LDA predicts that ordered W0.5Mo0.5Se2 (space group P-6m2) ((0001) biaxial strain, ε = -1.2%) has an energy relative to the unstrained cell of 4.181 meV/atom and a mean in-plane stress, positive in tension of -2.950 GPa.

PBEsol predicts that TiCoNiSi6 (space group P3m1) (+2% uniaxial strain along [1-100], other dimensions held) has an energy relative to the unstrained cell of 3.878 meV/atom and a uniaxial stress, positive in tension of 4.643 GPa.

MACE-MPA-0 (machine-learned potential) gives CoNiCuAl3 (space group Pm) ((010) biaxial strain, ε = -2.25%) an energy relative to the unstrained cell of 6.607 meV/atom and a mean in-plane stress, positive in tension of -3.687 GPa.

SevenNet-0 (machine-learned potential) predicts that ordered Ge0.1875Si0.8125 (space group Cm) ([100] axis strained by +2%, remaining dimensions unchanged) has an energy relative to the unstrained cell of 3.616 meV/atom and a uniaxial stress, positive in tension of 2.721 GPa.

PET-OMat-S (machine-learned potential) predicts that In4Ga2P3As3 (space group Cm) (+2% uniaxial strain along [001], other dimensions held) has an energy relative to the unstrained cell of 2.787 meV/atom and a uniaxial stress, positive in tension of 1.685 GPa.

PBEsol+D3 predicts that GaBNP (space group P-6m2) (+0.8% uniaxial strain along [11-20]) has an energy relative to the unstrained cell of 0.987 meV/atom and a uniaxial stress, positive in tension of 2.859 GPa.

LDA gives MoSSe (space group P6_3mc) ((0001) biaxial strain, ε = +2.4%) an energy relative to the unstrained cell of 16.14 meV/atom and a mean in-plane stress, positive in tension of 5.807 GPa.

PET-OMat-S (machine-learned potential) gives GaScO3 (space group R-3) (-1.5% uniaxial strain along [11-20]) an energy relative to the unstrained cell of 1.601 meV/atom and a uniaxial stress, positive in tension of -3.052 GPa.

MACE-MPA-0 (machine-learned potential) predicts that ZnIn5 (space group R32) ((0001) biaxial strain, ε = +0.5%) has an energy relative to the unstrained cell of 0.114 meV/atom and a mean in-plane stress, positive in tension of 0.150 GPa.

MACE-MPA-0 (machine-learned potential) predicts that Mg4SnSiO8 (space group P3m1) (+1.5% uniaxial strain along [0001]) has an energy relative to the unstrained cell of 2.002 meV/atom and a uniaxial stress, positive in tension of 3.664 GPa.

PET-OMat-S (machine-learned potential) gives TiTaAlC (space group P-3m1) ((0001) biaxial strain, ε = +1.5%) an energy relative to the unstrained cell of 6.371 meV/atom and a mean in-plane stress, positive in tension of 4.660 GPa.

MACE-MPA-0 (machine-learned potential) gives YIn2Ga9N12 (space group P1) ((010) biaxial strain, ε = +1.5%) an energy relative to the unstrained cell of 4.493 meV/atom and a mean in-plane stress, positive in tension of 3.677 GPa.

MEAM (force field) predicts that L12 Pd3Fe ((001) biaxial strain, ε = -1.2%) has an energy relative to the unstrained cell of 2.042 meV/atom and a mean in-plane stress, positive in tension of -1.969 GPa.

PBE predicts that IrNi3Si4 (space group Pm) (+2% biaxial strain in the (100) plane) (remark: doubtful) has an energy relative to the unstrained cell of 7.171 meV/atom.

r²SCAN predicts that ordered Sc0.5Al0.5N (space group Cm) ([001] axis strained by +3%, remaining dimensions unchanged) has an energy relative to the unstrained cell of 4.779 meV/atom and a uniaxial stress, positive in tension of 4.648 GPa.

CHGNet 0.3.0 (machine-learned potential) predicts that InAl5As6 (space group P3m1) (+3.6% shear strain between [1-100] and [11-20]) has an energy relative to the unstrained cell of 0.882 meV/atom and a shear stress of 0.235 GPa.

BLYP gives Ba2TiSnO6 (space group P4/mmm) ((001) biaxial strain, ε = +2%) an energy relative to the unstrained cell of 8.675 meV/atom and a mean in-plane stress, positive in tension of 4.613 GPa.

MACE-MPA-0 (machine-learned potential) gives BiRuO3 (space group R3c) (uniaxial strain ε = -1.5% along [0001]) an energy relative to the unstrained cell of 0.638 meV/atom and a uniaxial stress, positive in tension of -1.106 GPa.

PET-OMAD-S (machine-learned potential) predicts that InGaAlP3 (space group P3m1) (+3% shear strain between [0001] and [11-20]) has an energy relative to the unstrained cell of 1.925 meV/atom and a shear stress of 0.945 GPa.

PET-MAD-S 1.6 (machine-learned potential) gives CaCuP (space group P6_3/mmc) ((0001) biaxial strain, ε = -0.75%) an energy relative to the unstrained cell of 1.321 meV/atom and a mean in-plane stress, positive in tension of -1.553 GPa.

PBEsol gives BeCd4Se2Te3 (space group Cm) (-2% uniaxial strain along [001]) an energy relative to the unstrained cell of 1.180 meV/atom and a uniaxial stress, positive in tension of -0.614 GPa.

r²SCAN gives ordered InP0.2As0.8 (space group Cm) ((001) biaxial strain, ε = -1.5%) an energy relative to the unstrained cell of 4.019 meV/atom and a mean in-plane stress, positive in tension of -1.540 GPa.

MACE-MPA-0 (machine-learned potential) predicts that AgInFe2Te4 (space group I-42m) (+1.5% biaxial strain in the (001) plane, other dimensions held) has an energy relative to the unstrained cell of 3.949 meV/atom and a mean in-plane stress, positive in tension of 1.314 GPa.

PET-MAD-S 1.6 (machine-learned potential) gives Hf5Nb3C8 (space group P4/mmm) ((100) biaxial strain, ε = -1.5%) an energy relative to the unstrained cell of 8.900 meV/atom and a mean in-plane stress, positive in tension of -8.124 GPa.

LDA predicts that Cs2SiF6 (space group Fm-3m) (uniaxial strain ε = -1% along [111]) has an energy relative to the unstrained cell of 0.160 meV/atom and a uniaxial stress, positive in tension of -0.284 GPa.

Tersoff (force field) gives ordered Ge0.25Si0.75 (space group Pmn2_1) ((001) biaxial strain, ε = -0.75%) an energy relative to the unstrained cell of 1.101 meV/atom and a mean in-plane stress, positive in tension of -1.132 GPa.

PBEsol predicts that 3C-SiC (space group F-43m) ((111) biaxial strain, ε = +2%) has an energy relative to the unstrained cell of 14.27 meV/atom and a mean in-plane stress, positive in tension of 10.91 GPa.

r²SCAN gives W6Mo (space group R-3) (+4.5% biaxial strain in the (0001) plane, other dimensions held) an energy relative to the unstrained cell of 129.7 meV/atom and a mean in-plane stress, positive in tension of 26.26 GPa.

PBE+D3(BJ) predicts that InSbTe3 (space group R3m) (uniaxial strain ε = +2% along [11-20]) has an energy relative to the unstrained cell of 1.653 meV/atom and a uniaxial stress, positive in tension of 0.852 GPa.

PET-MAD-S 1.6 (machine-learned potential) gives AuIn3 (space group C2/m) (-0.75% biaxial strain in the (001) plane) (remark: doubtful: it relaxed to a cell whose proportions differ from the given one's by over 8%) an energy relative to the unstrained cell of 0.185 meV/atom and a mean in-plane stress, positive in tension of -0.179 GPa.

GFN1-xTB (tight binding) predicts that ordered Sn0.25Si0.25Ge0.5 (space group P-4m2) ((001) biaxial strain, ε = -1%) has an energy relative to the unstrained cell of 1.353 meV/atom and a mean in-plane stress, positive in tension of -0.826 GPa.

MACE-MPA-0 (machine-learned potential) predicts that D022 NbAl3 (space group I4/mmm) (+2.25% biaxial strain in the (001) plane, other dimensions held) has an energy relative to the unstrained cell of 18.95 meV/atom and a mean in-plane stress, positive in tension of 8.242 GPa.